Computed values

CuAl2GeO6 in P-3m1, trigonal was studied in rev-vdW-DF2, where its spectral reflectance at 589 nm equals 7.913 %, its real refractive index (589 nm) equals 1.723, its imaginary part of the refractive index at 589 nm equals 0.264, its real refractive index (193 nm) equals 2.011 and its imaginary part of the refractive index at 193 nm equals 0.301. Within TASK, anti-CdI2-type Ta2C is found to have a spectral reflectance at 589 nm of 50.36 %, a real refractive index (589 nm) of 3.520, an imaginary part of the refractive index at 589 nm of 2.817, a real refractive index (193 nm) of 2.198 and an imaginary part of the refractive index at 193 nm of 2.092. Within HISS, TiRhAuSn in F-43m, cubic (with the lattice vectors of TiRhCuSn) is found to have a calculated bandgap energy of 0.00 eV. Sr2Mg2SiGe in Pmc2_1, orthorhombic was studied in AK13, where its hole effective mass (harmonic mean over directions) equals 0.455 mₑ and its median ħω of optical transitions equals 2.964 eV.